La1 Na1 O4 V1 in P4/nmm, #129 by HSE06 (remark: not the ground state) => calculated energy band gap 2.5 eV
Ag1 As1 Cl6 Rb1 in C2, #5, lattice fixed to that of KAgAsCl6 by r2SCAN (remark: without LO-TO splitting) => ω_max(Γ) 302 cm^-1
Al3 B1 N2 P2 in P-4m2, #115, (001) biaxial strain, ε = +1.6% by HISS => atomic volume 13 Å^3/atom
Al1 As1 S4 in I-4, #82 by PBEsol (remark: without LO-TO splitting) => ω_max(Γ) 448 cm^-1